Simulation summary

* Ir (substrate)/Co1/Ni3/Co1/Rh1/Zn1 heterostructure strained by −2.5%: PBEsol E_strain (magnet + cap) 1.97 J/m2
* Cu (substrate)/Co1/Ni3/Co1/Rh1/Pd1/Zn1 heterostructure strained by +2%: PBEsol E_strain (magnet + cap) 1.58 J/m2